Calculated properties

Task: estimate the HSE06 result for Cu<sub>2</sub>TiO<sub>3</sub> (space group No. 12).
Answer: calculated energy band gap 2.49 eV

Q: What does HSE06 give for PtO<sub>2</sub> (space group No. 227)?
A: The average volume per atom is 13.7 Å3/atom.

Q: What does r2SCAN+U give for Fe<sub>5</sub>O<sub>6</sub> (space group No. 2)?
A: The average volume per atom is 10.7 Å3/atom.

Task: estimate the PBE result for K3AuGe4 (space group Pmmn).
Answer: net magnetic moment μ 0.00 μB per atom

Task: estimate the HSE06 result for Sr<sub>2</sub>NiPoO<sub>6</sub> (space group No. 225).
Answer: E<sub>g</sub> (HSE06) 0.68 eV

Task: estimate the r²SCAN result for LuScCm<sub>2</sub>O<sub>6</sub> (space group No. 14).
Answer: average volume per atom 13.4 Å3/atom

Task: estimate the r²SCAN result for ZnPt(CN)4 (space group P42/mcm).
Answer: mass density 3.14 g/cm³, energy relative to competing phases 225 meV atom⁻¹ and cohesive energy (E<sub>coh</sub>) 5.58 eV per atom

Q: What does r²SCAN give for GdYb2SnN (space group P4/mmm)?
A: The average volume per atom is 22.2 Å3/atom.

Task: estimate the PBEsol, harmonic result for CsLuCd<sub>2</sub>Te<sub>4</sub> (space group No. 156).
Answer: softest optical mode frequency at q = 0 in GGA-PBEsol (negative if unstable) 21 1/cm, GGA-PBEsol frequency of the top Gamma-point phonon excluding the LO shift 163 1/cm, lowest phonon frequency at cell-doubling q-points (PBEsol, negative if imaginary) 13 1/cm, largest imaginary phonon frequency from PBEsol (shown as negative, 0 if none) 0 1/cm, highest phonon frequency calculated with PBEsol 169 1/cm and average phonon frequency (PBEsol) 91 1/cm

Q: What does r²SCAN give for Hf<sub>3</sub>InN (space group No. 221)?
A: The mass density is 12.53 g/cm³, the energy relative to competing phases is 166 meV atom⁻¹, the cohesive energy (E<sub>coh</sub>) is 6.11 eV per atom and the N(E<sub>F</sub>) is 0.56 per eV per atom.

Q: What does r²SCAN give for CsAg<sub>3</sub>S<sub>2</sub> (space group No. 164)?
A: The electronic part of the relative permittivity at the r²SCAN level is 4.36.

Q: What does PBE give for GdYb<sub>2</sub>Mg<sub>2</sub> (space group No. 139)?
A: The average volume per atom is 30.1 Å3/atom.

Q: What does rev-vdW-DF2 give for AsBrCl<sub>4</sub> (space group No. 215)?
A: The heat of formation is -0.50 eV per atom.

Task: estimate the diffusion Monte Carlo on cohesion (with LDA's fixed nodes) result for LaF<sub>3</sub> (space group No. 194).
Answer: cohesive energy E<sub>coh</sub> from diffusion quantum Monte Carlo 6.31 eV per atom
In the lab, LaF3 (P-3c1) shows a cohesive energy of 6.13 eV per atom (heats of formation).

Q: What does r2SCAN+rVV10 give for NaCrON (space group No. 24)?
A: The heat of formation is -1.26 eV per atom.

Task: estimate the r²SCAN result for KY5Ag4O10 (space group P-3m1).
Answer: heat of formation -2.59 eV per atom